{"compound": "Bi2Sb2S3Te3", "space_group": "R-3m, No. 166", "method": "r2SCAN+D3(BJ)", "E_f [eV per atom]": -0.30}
{"compound": "LuInNb2O8", "space_group": "Cm, No. 8", "method": "DFT-r2SCAN", "E_f [eV per atom]": -2.90}
{"compound": "SnGeS3", "space_group": "R-3, No. 148", "method": "rVV10", "E_f [eV per atom]": -0.33}
{"compound": "In2HfBr2I4", "space_group": "C2/m, No. 12", "method": "DFT-r2SCAN", "E_f [eV per atom]": -1.12}
{"compound": "Zr2TiN", "space_group": "P63/mmc, No. 194", "method": "DFT-HSE06", "E_f [eV per atom]": -0.90}
{"compound": "Ga5PAs4", "space_group": "I-4m2, No. 119", "method": "AM05", "E_f [eV per atom]": -0.34}
{"compound": "KLiZnO2", "space_group": "P3m1, No. 156", "method": "MACE-MPA-0 (machine-learned potential)", "E_f [eV per atom]": -1.59}
{"compound": "Y3Zr", "space_group": "Pm-3m, No. 221", "method": "rSCAN", "remark": "doubtful: it includes the strain energy of another functional's geometry", "E_f [eV per atom]": 0.13}
{"compound": "AuAg3", "space_group": "P-6m2, No. 187", "method": "PET-OMat-S (machine-learned potential)", "E_f [eV per atom]": -0.03}
{"compound": "TiTaNb2N4", "space_group": "P4mm, No. 99", "method": "r2SCAN+SOC", "E_f [eV per atom]": -1.31}
{"compound": "Ag2CdGeS2Te2", "space_group": "Fmm2", "method": "r2SCAN+rVV10", "remark": "doubtful: it includes the strain energy of another functional's geometry", "E_f [eV per atom]": -0.28}
{"compound": "BaTiP2S8", "space_group": "P-3, No. 147", "method": "r2SCAN+D3(BJ)-ATM", "remark": "doubtful: it includes the strain energy of another functional's geometry", "E_f [eV per atom]": -1.04}